Calculated properties

Q: What does PBE give for ordered Sn0.25Si0.75 [P-4m2] (remark: without LO-TO splitting)?
A: The top zone-centre optical mode is 443 1/cm.

Task: estimate the r2SCAN result for PZT 50/50 (Pb2ZrTiO6) [Pmm2] (remark: without LO-TO splitting).
Answer: top zone-centre optical mode 729 1/cm

Task: estimate the revPBE result for Ni2NBr [P3m1] (at 10 GPa).
Answer: volume per atom 13.7 Å3/atom

Q: What does PBE give for In5Al3N8 [P3m1]?
A: The m_e* is 0.08 mₑ.

Q: What does vdW-DF-cx give for platinum monogermanide (PtGe) [P6_3mc]?
A: The calculated E_gap is 0.00 eV.
Experimentally, PtGe (B31, Pnma) has a band gap of 0 eV (a metal, no gap).

Task: estimate the PBEsol result for BaCaSn2O6 [Fm-3m] (lattice parameters set to BaCaTi2O6 values).
Answer: compression modulus 267 GPa

Q: What does PBEsol give for Ni2Pt2GeSi3 [Pm] (at 5 GPa)?
A: The volume per atom is 13.4 Å3/atom.

Task: estimate the PW91 result for LiSbCr4O8 [Imm2].
Answer: ΔH_f -2.00 eV atom⁻¹